Calculated properties

monoclinic AlBrH<sub>6</sub>O<sub>4</sub> (C2/c), S replacing Br (S<sub>Br</sub>), substituted fraction x = 1/4 by DFT-PBEsol → substitutional energy 2.99 eV
YPt4Ga2Al (R-3m), In substituting for Al, 1 in 4 by PET-OMat-S (machine-learned potential) → substitutional energy 1.92 eV
hexagonal PPdSm (P6<sub>3</sub>/mmc), Cu replacing Pd (Cu<sub>Pd</sub>), substituted fraction x = 1/8 by MACE-MPA-0 (machine-learned potential) → substitutional energy 0.67 eV
TaPtSe2Te2 (P-3m1), Bi substituting for Se, 1 in 8 by rVV10 → substitutional energy 0.50 eV
AgCd2TlS4 (I-42m), Te substituting for S, 1 in 16 by DFT (LDA) (remark: doubtful: it includes the strain energy of another functional's geometry) → substitutional energy 0.71 eV
mitrofanovite Pt<sub>3</sub>Te<sub>4</sub>, Re replacing Pt (Re<sub>Pt</sub>) (next to 3 Pt and 3 Te), substituted fraction x = 1/12 by DFT-HSE06 → substitutional energy 2.68 eV
Ca4Cu (Pm-3m), Au substituting for Cu, 1 in 8 by r²SCAN-L (remark: doubtful: it includes the strain energy of another functional's geometry) → substitutional energy -1.49 eV
cubic Ni<sub>4</sub>RuTa (F-43m), Rh replacing Ru (Rh<sub>Ru</sub>), substituted fraction x = 1/4 by PET-OMat-S (machine-learned potential) → substitutional energy -0.62 eV
monoclinic GeSeSnTe (Cm), P replacing Se (P<sub>Se</sub>), substituted fraction x = 1/9 by DFT (LDA) (remark: doubtful: it includes the strain energy of another functional's geometry) → substitutional energy 0.92 eV
orthorhombic AuBa<sub>2</sub>Sn<sub>3</sub> (Fmmm), Al replacing Sn (Al<sub>Sn</sub>) (site 1 of 2), substituted fraction x = 1/12 by r²SCAN+SOC (remark: doubtful: it includes the strain energy of another functional's geometry) → substitutional energy 0.31 eV
tetragonal Pt<sub>9</sub>TiV<sub>2</sub> (P4/mmm), Sn replacing vanadium (Sn<sub>V</sub>), substituted fraction x = 1/8 by DFT-PBEsol → substitutional energy 0.25 eV
tetragonal GeLa<sub>8</sub>Se<sub>7</sub> (I4/mmm), S replacing Se (S<sub>Se</sub>) (site 2 of 2), substituted fraction x = 1/14 by DFT-PBEsol → substitutional energy -0.36 eV